Simulation summary

a-InGaZnO4 at a low density of 5.53 g/cm³, O atom (bonded to 2 In and 1 Zn; to 3 In and 1 Zn without the defect; 3.27 Å from the defect) at interstitial H (charge -1; as a hydroxyl; nearest metals In at 2.6 Å, Ga at 2.6 Å, Ga at 3.1 Å, In at 3.3 Å and Ga at 3.4 Å) by DFT-r2SCAN (remark: such values missed their lab check; a learned potential made the glass; metals trap two of the electrons, and in HSE06 such forms are almost never as stable as charge +1) -> quadrupole coupling C_Q of ¹⁷O 5.95 MHz, field-gradient asymmetry η 0.29